With r2SCAN, we obtain for SrPt2S4 (space group P21/m) a field gradient Vzz (Sr) of -3.85 ×10²¹ V/m², a field gradient's asymmetry (Sr) of 0.27, a quadrupole coupling size (Sr) of 28.4 MHz and a highest NQR line (Sr) of 4.70 MHz.